{"formula": "rhombohedral La4InGa2", "sg": "R-3m", "xc": "r²SCAN", "interband ε2 (0.5 eV)": 67, "interband ε2 (0.75 eV)": 45, "interband ε2 (1 eV)": 35, "interband ε2 (1.25 eV)": 33, "interband ε2 (1.5 eV)": 27, "interband ε2 (2 eV)": 20}
{"formula": "La3Pd3Bi4", "sg": "I-43d", "xc": "r2SCAN+rVV10", "interband ε2 (3 eV)": 16, "interband ε2 (5 eV)": 8.8}
{"formula": "orthorhombic CaCoB4", "sg": "Pbam", "xc": "r²SCAN", "interband ε2 (3 eV)": 16, "interband ε2 (5 eV)": 6.3}
{"formula": "tetragonal La3Ni2P2N3", "sg": "I4/mmm", "xc": "r²SCAN", "interband ε2 (3 eV)": 8.0, "interband ε2 (5 eV)": 5.3}
{"formula": "monoclinic Ca3Ru2Ge4", "sg": "C2/m", "xc": "r²SCAN", "interband ε2 (0.5 eV)": 40, "interband ε2 (0.75 eV)": 38, "interband ε2 (1 eV)": 29, "interband ε2 (1.25 eV)": 20, "interband ε2 (1.5 eV)": 16, "interband ε2 (2 eV)": 13}
{"formula": "monoclinic Ca2HfTaN4", "sg": "P2/m", "xc": "r²SCAN", "interband ε2 (0.5 eV)": 1.2, "interband ε2 (0.75 eV)": 0.69, "interband ε2 (1 eV)": 2.2, "interband ε2 (1.25 eV)": 1.1, "interband ε2 (1.5 eV)": 0.66, "interband ε2 (2 eV)": 0.58}
{"formula": "inverse Heusler Fe2RhGe", "xc": "r²SCAN", "interband ε2 (0.5 eV)": 33, "interband ε2 (0.75 eV)": 15, "interband ε2 (1 eV)": 13, "interband ε2 (1.25 eV)": 19, "interband ε2 (1.5 eV)": 30, "interband ε2 (2 eV)": 22}
{"formula": "orthorhombic SrAg2Ga3", "sg": "Cmcm", "xc": "r²SCAN", "interband ε2 (0.5 eV)": 29, "interband ε2 (0.75 eV)": 30, "interband ε2 (1 eV)": 35, "interband ε2 (1.25 eV)": 53, "interband ε2 (1.5 eV)": 38, "interband ε2 (2 eV)": 30}
{"formula": "monoclinic Hf4AuSb", "sg": "C2/m", "xc": "r²SCAN", "interband ε2 (3 eV)": 17, "interband ε2 (5 eV)": 9.3}
{"formula": "tetragonal Ca2La4Bi3N2", "sg": "I4/mmm", "xc": "r2SCAN+rVV10", "interband ε2 (0.5 eV)": 5.7, "interband ε2 (0.75 eV)": 0.79, "interband ε2 (1 eV)": 1.2, "interband ε2 (1.25 eV)": 5.3, "interband ε2 (1.5 eV)": 5.1, "interband ε2 (2 eV)": 6.5}
{"formula": "tetragonal NiAu3", "sg": "I4/mmm", "xc": "r²SCAN", "interband ε2 (3 eV)": 9.9, "interband ε2 (5 eV)": 5.6}
{"formula": "monoclinic Ag8Ga2Al3", "sg": "C2/m", "xc": "r²SCAN", "interband ε2 (0.5 eV)": 93, "interband ε2 (0.75 eV)": 60, "interband ε2 (1 eV)": 42, "interband ε2 (1.25 eV)": 39, "interband ε2 (1.5 eV)": 33, "interband ε2 (2 eV)": 25}
{"formula": "YRh2Zn4", "sg": "P42/mnm", "xc": "r²SCAN", "interband ε2 (3 eV)": 12, "interband ε2 (5 eV)": 5.4}
{"formula": "tetragonal Hf8RhPd3", "sg": "P4/mmm", "xc": "r²SCAN", "interband ε2 (3 eV)": 17, "interband ε2 (5 eV)": 10}
{"formula": "orthorhombic CaPtGa2Al", "sg": "Imm2", "xc": "r²SCAN", "interband ε2 (3 eV)": 11, "interband ε2 (5 eV)": 6.5}
{"formula": "La2RhAgGa", "sg": "P21/m", "xc": "r²SCAN", "interband ε2 (0.5 eV)": 75, "interband ε2 (0.75 eV)": 55, "interband ε2 (1 eV)": 39, "interband ε2 (1.25 eV)": 29, "interband ε2 (1.5 eV)": 21, "interband ε2 (2 eV)": 17}
{"formula": "BaFe2As2", "sg": "I4/mmm", "xc": "r²SCAN", "interband ε2 (3 eV)": 8.4, "interband ε2 (5 eV)": 9.0}
{"formula": "orthorhombic Cr5Al", "sg": "Cmmm", "xc": "r²SCAN", "interband ε2 (0.5 eV)": 7.5, "interband ε2 (0.75 eV)": 16, "interband ε2 (1 eV)": 25, "interband ε2 (1.25 eV)": 27, "interband ε2 (1.5 eV)": 33, "interband ε2 (2 eV)": 24}
{"formula": "tetragonal Mn5Si", "sg": "P4/mmm", "xc": "r²SCAN", "interband ε2 (0.5 eV)": 49, "interband ε2 (0.75 eV)": 35, "interband ε2 (1 eV)": 26, "interband ε2 (1.25 eV)": 25, "interband ε2 (1.5 eV)": 22, "interband ε2 (2 eV)": 18}
{"formula": "tetragonal Ti2Rh2In", "sg": "P4/mbm", "xc": "r²SCAN", "interband ε2 (3 eV)": 18, "interband ε2 (5 eV)": 12}
{"formula": "BaAu4Al8Si", "sg": "P4mm", "xc": "r²SCAN", "interband ε2 (3 eV)": 17, "interband ε2 (5 eV)": 7.2}
{"formula": "tetragonal SrCuAgSn2", "sg": "I-4m2", "xc": "r²SCAN", "interband ε2 (3 eV)": 12, "interband ε2 (5 eV)": 5.6}
{"formula": "tetragonal MnFeSi2", "sg": "P4/mmm", "xc": "r²SCAN", "interband ε2 (3 eV)": 15, "interband ε2 (5 eV)": 6.3}
{"formula": "orthorhombic BaZn2F7", "sg": "Cmmm", "xc": "r²SCAN", "interband ε2 (3 eV)": 0.49, "interband ε2 (5 eV)": 0.01}
{"formula": "tetragonal NdS2", "sg": "P4/nmm", "xc": "r²SCAN", "interband ε2 (3 eV)": 1.6, "interband ε2 (5 eV)": 9.8}
{"formula": "monoclinic MnCrS4", "sg": "C2/m", "xc": "r2SCAN+rVV10", "interband ε2 (0.5 eV)": 23, "interband ε2 (0.75 eV)": 17, "interband ε2 (1 eV)": 11, "interband ε2 (1.25 eV)": 12, "interband ε2 (1.5 eV)": 9.0, "interband ε2 (2 eV)": 9.3}
{"formula": "monoclinic Hf6C5O", "sg": "C2/m", "xc": "r²SCAN", "interband ε2 (3 eV)": 8.2, "interband ε2 (5 eV)": 8.1}
{"formula": "MgPt9Ga2", "sg": "P4/mmm", "xc": "r²SCAN", "interband ε2 (3 eV)": 16, "interband ε2 (5 eV)": 5.9}
{"formula": "tetragonal Ba2Pd4AgGa3", "sg": "P-4m2", "xc": "r²SCAN", "interband ε2 (0.5 eV)": 58, "interband ε2 (0.75 eV)": 48, "interband ε2 (1 eV)": 33, "interband ε2 (1.25 eV)": 21, "interband ε2 (1.5 eV)": 19, "interband ε2 (2 eV)": 13}
{"formula": "tetragonal Ni5RuPt4", "sg": "P4/mmm", "xc": "r²SCAN", "interband ε2 (3 eV)": 13, "interband ε2 (5 eV)": 4.9}
{"formula": "cubic ScZrRhPd", "sg": "F-43m", "xc": "r²SCAN", "interband ε2 (3 eV)": 8.0, "interband ε2 (5 eV)": 13}
{"formula": "monoclinic BaAsN", "sg": "C2/m", "xc": "r2SCAN+rVV10", "interband ε2 (3 eV)": 3.8, "interband ε2 (5 eV)": 4.4}